| Crystal | Space group | System | experiment | Theory | Remark | Computed bandgap [eV] |
|---|---|---|---|---|---|---|
| AgNb2O6 | P-1 | - | - | TM | doubtful: a missing or small moment may come from starting with too little spin, or none | 0.00 |
| C14H16N2S6 | P-1 | at 4 GPa | - | rSCAN | - | 1.06 |
| ordered Mg0.25Cd0.75Te | P-43m | - | - | HSE | - | 1.97 |
| ordered HgTe0.5S0.5 | P4/mmm | - | - | revTPSS | - | 0.00 |
| C14H6Mn2O6 | P-1 | - | - | PBEsol+DMFT | - | 2.28 |
| ordered Hf0.5Ti1.5N | P4mm | - | - | HSE | - | 0.00 |
| Zr3Sr2O8 | C2/m | under an applied pressure of 8 GPa | - | RS-DDH | - | 6.52 |
| RuNdBa2O6 | Fm-3m | - | - | r²SCAN | doubtful: the cell isn't fully relaxed | 0.00 |
| Cu5MnSb | P4/mmm | - | - | PBEsol+DMFT | - | 0.00 |
| B-Ta2O5 | - | - | Ta2O5 (phase not stated): band gap 3.9 eV | DFT-LDA | - | 3.07 |
| Al3PtCo2 | P4/mmm | - | - | HSE | - | 0.00 |
| C4H4AlI3N2 | P-1 | in the C4H4GaI3N2 lattice | - | rVV10 | - | 1.92 |